Computed values

CuTe8S7O32 (P1) by DFT-r2SCAN (remark: the magnetic order is undecided) => total magnetic moment per atom 0.02 μB/atom
Cu3TaTe2S2 (Cmm2), (001) surface by DFT-r2SCAN => γ_surf 0.46 J/m2
CaTa2C3 (P-3m1) by DFT-r2SCAN => total magnetic moment per atom 0.00 μB/atom
Sr3Ga2O6 (I4/mmm), Zn_i by a hydrogen-like model (on r2SCAN's band mass) (remark: a hydrogen-like estimate) => EC − ED 0.02 eV, distance of the deepest charge transition level from the closer band edge 0.09 eV
Sc8Ti9WB36 (R-3m), (0001) surface by DFT-r2SCAN => γ_surf 3.60 J/m2
ordered Mg0.125Cd0.875O (Fm-3m) by DFT-HSE06 => V/N 12.6 Å³/atom
ordered Ga0.75Al0.25P (I-42m), H_i by r2SCAN, against HSE06's band edges => EC − ED 1.02 eV, distance of the deepest charge transition level from the closer band edge 1.02 eV, acceptor charge transition level referenced to the VBM 1.26 eV, formation energy of H_i⁺ at the VBM 1.04 eV
SrAg2GeS4 (I222), (100) surface by r2SCAN+rVV10 (remark: perhaps lowered by a distortion) => γ_surf 0.46 J/m2
Ni7Si3 (C2/m) by r2SCAN+rVV10 => V/N 10.5 Å³/atom
Ti2MoPb (P4/mmm), (001) surface by DFT-r2SCAN => γ_surf 1.15 J/m2
Ag2HgGeTe2S2 (C2), Bi on Ge's site by the study of a defect (r2SCAN+rVV10, against HSE06's band edges) => defect formation enthalpy at mid-gap EF under the growth conditions most favourable to the defect 1.10 eV
Ag2Zn2Al (C2/c) by DFT-r2SCAN => V/N 15.6 Å³/atom